Calculated properties

formula & space group & case & functional & result \\
\hline
ScSb & Pm$\bar{3}$m, No. 221 & - & HSE06 & density of states within about 0.2 eV of the Fermi level 0.551 states/eV per atom; mean Fermi velocity 4.456 10⁵ m/s \\
Sc$_{5}$Ag$_{4}$Zn & P4/mmm, No. 123 & -3% uniaxial strain along [110] & LDA & density of states within about 0.2 eV of the Fermi level 0.932 states/eV per atom \\
Y$_{4}$SnGeSe$_{2}$ & P2/m, No. 10 & - & AM05 & density of states within about 0.2 eV of the Fermi level 0.271 states/eV per atom \\
TiNi$_{5}$ & Cmmm, No. 65 & +0.75% biaxial strain in the (001) plane & r²SCAN & density of states within about 0.2 eV of the Fermi level 1.044 states/eV per atom; energy relative to the unstrained cell 0.941 meV/atom; mean in-plane stress, positive in tension 1.792 GPa \\
AuZnGa$_{2}$ & Cmcm, No. 63 & - & LDA & density of states within about 0.2 eV of the Fermi level 0.271 states/eV per atom \\
Co$_{3}$Pt$_{2}$Si$_{5}$ & P4/mmm, No. 123 & - & r2SCAN+rVV10 & density of states within about 0.2 eV of the Fermi level 0.624 states/eV per atom \\
ZrB & Pnma & on the lattice of TiB & PBEsol & density of states within about 0.2 eV of the Fermi level 0.508 states/eV per atom; shear modulus (Hill average) 197.6 GPa; Young's modulus (Hill average) 503.8 GPa; Poisson's ratio (Hill average) 0.275; longitudinal speed of sound in a polycrystal 8.838 km/s; transverse speed of sound in a polycrystal 4.924 km/s \\
Ta$_{4}$SnC$_{2}$As & P$\bar{6}$m2, No. 187 & +0.8% biaxial strain in the (0001) plane & r2SCAN+SOC & density of states within about 0.2 eV of the Fermi level 0.332 states/eV per atom \\